DFT results

* TaCu (space group R-3m, No. 166): GGA-PBEsol DOS within ~0.2 eV of EF 0.759 states/eV per atom
* fluorite-type chromium(II) hydride: GGA-PBEsol (remark: not the ground state) density 5.423 g/cm3, average nearest-neighbour interatomic distance 1.751 Å, cell length a 4.044 Å, avg. NN distance at the Cr site (8 neighbors) 1.751 Å